DFT results

PBE0-D3(BJ)//ωB97X-D3(BJ) gives the gas-phase dissociation GeMeCl2 → GeCl2 + CH3 (remark: not checked against measurements) a bond dissociation energy at 0 K of 1.31 eV. ωB97M-V//ωB97X-D3(BJ) predicts that the gas-phase dissociation TaO(NH2)3 → TaO(NH2)2 + NH2 (remark: not checked against measurements) has a bond dissociation energy at 0 K of 4.46 eV. r²SCAN-D4//ωB97X-D3(BJ) predicts that the gas-phase dissociation ZnMe2(NCMe) → ZnMe2 + MeCN (NCMe: acetonitrile) (remark: not checked against measurements) has a bond dissociation energy at 0 K of 0.17 eV. PBE0-D3(BJ)//ωB97X-D3(BJ) predicts that the gas-phase dissociation ZrCpF2 → ZrF2 + Cp (remark: not checked against measurements; a ground state's spin is unsure) has a bond dissociation energy at 0 K of 4.58 eV. B2GP-PLYP-D3(BJ)//ωB97X-D3(BJ) gives cleavage of the SbCl2–SH bond in gas-phase SbCl2(SH) (remark: not checked against measurements) a bond dissociation energy at 0 K of 2.56 eV. r²SCAN-D4//ωB97X-D3(BJ) predicts that the gas-phase dissociation TaF5(PMe3) → TaF4(PMe3) + F (remark: not checked against measurements) has a bond dissociation energy at 0 K of 6.33 eV. ωB97M-V//ωB97X-D3(BJ) gives the gas-phase dissociation CrO2H(OiPr) → CrO2(OiPr) + H (remark: not checked against measurements; the double hybrid and the other functionals disagree) a bond dissociation energy at 0 K of 2.19 eV. ωB97M-V//ωB97X-D3(BJ) gives the gas-phase dissociation tBuCOOH → CH3C(CH2)(CH3)C(O)OH + H (parent molecule: pivalic acid) (remark: not checked against measurements) a bond dissociation energy at 0 K of 4.34 eV. CCSD(T)//ωB97X-D3(BJ) gives the gas-phase dissociation SnCl(OEt) → SnCl + OEt (remark: not checked against measurements; a structure keeps a stray imaginary mode) a bond dissociation energy at 0 K of 3.55 eV. PBE0-D3(BJ)//ωB97X-D3(BJ) gives the gas-phase dissociation ZrCp2Me → ZrCpMe + Cp (remark: not checked against measurements) a bond dissociation energy at 0 K of 4.59 eV. ωB97M-V//ωB97X-D3(BJ) gives cleavage of the SiH–OH bond in gas-phase SiH(OH) (remark: not checked against measurements) a bond dissociation energy at 0 K of 5.17 eV. CCSD(T)//ωB97X-D3(BJ) predicts that the gas-phase dissociation c-C3F6O → C2F3O (SMILES F[C]1OC1(F)F) + CF3 (parent molecule: hexafluoropropylene oxide) (remark: not checked against measurements) has a bond dissociation energy at 0 K of 4.25 eV. r²SCAN-D4//ωB97X-D3(BJ) gives the gas-phase dissociation nPrNH2 → C2H5 + CH2NH2 (parent molecule: propylamine) (remark: not checked against measurements) a bond dissociation energy at 0 K of 3.03 eV. PBE0-D3(BJ)//ωB97X-D3(BJ) gives the removal of one oxygen atom from an isolated PO2 molecule to leave PO (remark: not checked against measurements) a bond dissociation energy at 0 K of 5.15 eV. CCSD(T)//ωB97X-D3(BJ) gives the gas-phase dissociation MoMeF4 → MoF4 + CH3 (remark: not checked against measurements) a bond dissociation energy at 0 K of 1.90 eV. ωB97M-V//ωB97X-D3(BJ) gives the gas-phase dissociation Si(tBu)Cl3 → Si(tBu)Cl2 + Cl (remark: not checked against measurements) a bond dissociation energy at 0 K of 4.88 eV.